First-principles data

We ran PBEsol on monoclinic P21/c HfO$_{2}$ with 3.12% cation-site Ba doping and 1.56% of O sites vacant for charge compensation (clamped to the polar phase's (001) plane at +3% biaxial strain, in its own lowest orientation, one quasi-random Hf31BaO63 cell) (remark: not checked against measurements) and found that its energy difference from the polar Pca2_1 film, E − E$_{film}$(Pca2_1) is -102.6 meV per formula unit.

When an O atom (bonded to 1 Ga and 3 Zn; 3.56 Å from the defect) at an O vacancy (charge +2; the missing O was bonded to 1 Ga and 3 Zn; nearest metals Zn at 1.8 Å, Zn at 2.3 Å, Zn at 2.3 Å, Ga at 2.3 Å and Ga at 3.2 Å) in a-In–Ga–Zn–O with cation ratio In:Ga:Zn = 1:1:4 is calculated with HSE06 on r2SCAN geometries (remark: such values missed their lab check; a learned potential made the glass; includes a lasting rearrangement of the glass), the oxygen-17 quadrupolar coupling C_Q is -3.91 MHz.

When thermally activated (plasma-free) ALD of MoSi2 on tetragonal MoSi2(112) with Si termination, half-cycles in the order Mo(CO)6, SiH3N(CH3)2 (doses: 10 Pa for 2 s then 100 Pa for 10 s, with 5 s purges) is calculated with a mean-field microkinetic model on rev-vdW-DF2 (worse than guessing on published processes) (remark: this model missed its lab check; the model has no sink for the precursor's carbon, so any that stays limits growth; saturation is unsure, as dense layers rebuild the surface; no growth of MoSi2, with solid SiC favoured; that may be false, as this functional puts deposition too far uphill; not yet steady), the net GPC (Mo, 100 °C) is 0.00 atoms/nm² and the net GPC (Si, 100 °C) is 0.00 atoms/nm².

We ran HSE06 on the $\mathrm{Vac_{O}}$–$\mathrm{Vac_{O}}$ pair in monoclinic hafnium zirconate (#7) (polar orthorhombic phase, Hf and Zr in alternate (001) planes, charge +1, spin 1/2, on the O site with 1 Hf and 2 Zr at a mean 2.11 Å and the O site with 2 Hf and 2 Zr at a mean 2.19 Å, about C1 symmetry, nucleus: O with 2 Zr at 2.06 to 2.13 Å and 1 Hf at 2.15 Å, 2.13 Å from the atom with the most spin) and found that its ¹⁷O principal hyperfine coupling constant (smallest in magnitude) is -4.62 MHz, its ¹⁷O A-tensor eigenvalue of intermediate magnitude is -4.77 MHz, its principal component of A(¹⁷O) with the largest absolute value is -13.3 MHz and its core spin-polarisation contribution to A$_{iso}$(¹⁷O) is 1.99 MHz.